A (001) slab of KNaZnO₂ (space group C2/c, no. 15) (8.9 Å film) was studied in PET-OMat-S (machine-learned potential), where its γ_surf equals 0.40 J/m².
A (112̄0) slab of CoAuIn₃ (space group P3m1, no. 156) (6.7 Å film) was studied in optB88-vdW (remark: doubtful: it includes the strain energy of another functional's geometry), where its γ_surf equals 0.85 J/m².